Simulation summary

CrCo₂Rh [I-4m2] | r2SCAN | hyperbolic bandwidth 0.00 eV | average interband ε₂ between 800 and 2500 nm 46
Ca₂Pd₇Al₁₂ [P-6] | r2SCAN | hyperbolic bandwidth 0.00 eV | average interband ε₂ between 800 and 2500 nm 38
Cu₂PdSe₄ [Imma] | r2SCAN | hyperbolic bandwidth 0.00 eV | average interband ε₂ between 800 and 2500 nm 33
Sc₄GaC₂Sb [P-6m2] | r2SCAN | hyperbolic bandwidth 0.38 eV | average interband ε₂ between 800 and 2500 nm 20
Ca₂AgAu₂ [Immm] | r2SCAN | hyperbolic bandwidth 0.00 eV | average interband ε₂ between 800 and 2500 nm 26
Sr₃Ag₂In₄ [C2/m] | r2SCAN | hyperbolic bandwidth 0.00 eV | average interband ε₂ between 800 and 2500 nm 26
Sr₂RhCu₃Sn₄ [P-4m2] | r2SCAN | hyperbolic bandwidth 0.00 eV | average interband ε₂ between 800 and 2500 nm 36
ScZr₂Zn [P4mm] | r2SCAN | hyperbolic bandwidth 0.00 eV | average interband ε₂ between 800 and 2500 nm 40